{"formula": "C2N2S", "sg": "Cmce", "xc": "DFT (PBEsol)", "mh* (harmonic average over directions) [mₑ]": 2.150}
{"formula": "cesium tantalate", "sg": "Pm-3m", "xc": "r2SCAN meta-GGA", "remark": "doubtful", "mh* (harmonic average over directions) [mₑ]": 0.620}
{"formula": "Pb2ScBiO6", "sg": "Fm-3m", "case": "lattice parameters set to Ba2ScBiO6 values", "xc": "HSE06 hybrid DFT", "remark": "doubtful", "mh* (harmonic average over directions) [mₑ]": 1.519}
{"formula": "Sc2Si4O11", "sg": "P-1", "case": "at 3 GPa", "xc": "MGGAC", "remark": "doubtful", "mh* (harmonic average over directions) [mₑ]": 4.913}
{"formula": "C22H10Cl4N2", "sg": "P-1", "xc": "SOGGA", "remark": "doubtful", "mh* (harmonic average over directions) [mₑ]": 2.942}
{"formula": "CdGa4As4Se", "sg": "Cm", "xc": "r2SCAN meta-GGA", "mh* (harmonic average over directions) [mₑ]": 0.116}
{"formula": "Na3MoO4", "sg": "I-42m", "xc": "TM", "remark": "doubtful", "mh* (harmonic average over directions) [mₑ]": 4.219}
{"formula": "CH7N7O4", "sg": "Pc", "case": "+3.6% biaxial strain in the (001) plane, other dimensions held", "xc": "DFT-LDA", "remark": "doubtful", "mh* (harmonic average over directions) [mₑ]": 5.657}
{"formula": "Hf2SnS5Se", "sg": "P3m1", "case": "biaxially strained by +3% in the (0001) plane", "xc": "TASK", "mh* (harmonic average over directions) [mₑ]": 0.409}
{"formula": "CdZnGeSe4", "sg": "I-4", "case": "-3% biaxial strain in the (001) plane", "xc": "TPSS", "remark": "doubtful", "mh* (harmonic average over directions) [mₑ]": 0.762}
{"formula": "Y6ScInN8", "sg": "P2/m", "xc": "DFT-LDA", "mh* (harmonic average over directions) [mₑ]": 0.425}
{"formula": "CoI3", "sg": "C2/m", "xc": "GLLB-SC", "remark": "doubtful", "mh* (harmonic average over directions) [mₑ]": 0.757}
{"formula": "C10H8Cl2F2N2Pt", "sg": "P-1", "case": "under 1.5 GPa pressure", "xc": "r2SCAN+D3(BJ)-ATM+SOC", "remark": "doubtful", "mh* (harmonic average over directions) [mₑ]": 9.282}
{"formula": "Tl2GeI4", "sg": "I4/mmm", "xc": "r2SCAN meta-GGA", "mh* (harmonic average over directions) [mₑ]": 0.097}
{"formula": "InAl5P2As4", "sg": "P3m1", "case": "-0.5% biaxial strain in the (0001) plane", "xc": "r2SCAN meta-GGA", "mh* (harmonic average over directions) [mₑ]": 0.311, "median of the optical transition energies [eV]": 4.874, "strain energy [meV per atom]": 0.628, "mean in-plane normal stress in the tension-positive convention [GPa]": -0.868}
{"formula": "MgZn4STe4", "sg": "I-4m2", "case": "+3% uniaxial strain along [110]", "xc": "DFT (PBEsol)", "mh* (harmonic average over directions) [mₑ]": 0.242, "strain energy [meV per atom]": 2.928, "σ (uniaxial, tension positive) [GPa]": 1.228}